[DD-PBE0 on HSE06 geometries] MgO [Fm-3m], Ti on Mg's site next to a vacancy of O, charge -1, spin 3/2, about C4v symmetry, nucleus: Mg with 5 O at 2.12 to 2.13 Å, 3.92 Å from the atom with the most spin (remark: the isotropic part lacks core polarization): isotropic ²⁵Mg hyperfine coupling a = 5.48 MHz, axial ²⁵Mg hyperfine coupling b (A∥ = a + 2b) = 0.18 MHz